First-principles data

## (101) surface of α-cristobalite SiO$_{2}$ with a single-silanol density of 4.9 nm⁻², etch step (*NH)SiF(CH3)2 + HF(g) + NH3(g) → *NH2 + NH3(g) + SiF2(CH3)2(g) (HF breaking the last Si-N back bond, with NH3 as the proton's relay), 1.63 nm² cell
HSE06-D3(BJ)//r2SCAN+rVV10 results
remark: not checked against measurements; a proton is already shared or passed in the adsorbed state
simultaneous adsorption energy of both reactant molecules (below zero when bound): -1.58 eV